Compound & Space group & Case & Method & Lattice thermal conductivity along the most conductive direction at 300 K from the Boltzmann transport equation with a machine-learned potential [W/m-K] & MLIP-predicted mean relative line width of the phonon modes at 300 K from the Peierls-Boltzmann equation [%] & Relative coherence contribution to the lattice thermal conductivity at 300 K (BTE, machine-learned potential) [%] & Four-phonon scattering fraction for heat-carrying phonons at 300 K (BTE, MLIP) [%] & Phonon MFP at 50% of cumulative κ$_L$ at 300 K from the Boltzmann transport equation with an MLIP [nm] & κ$_{lat}$ (a axis, 300 K, MLIP-BTE) [W/m-K] \\
\hline
AuAsO$_4$ & C2/c & temperature: 300 & Boltzmann equation in PET-MAD, on a structure that the potential relaxed and DFT didn't & 8.20 & 1.77 & 4.04 & 27.9 & 22.6 & 8.16 \\